{"compound": "cubic LuCu5", "method": "DFT-r2SCAN", "density ρ [g/cm^3]": 9.94, "energy relative to competing phases [meV per atom]": -1, "cohesive energy E_c [eV per atom]": 4.15, "N(E_F) [per eV per atom]": 0.54}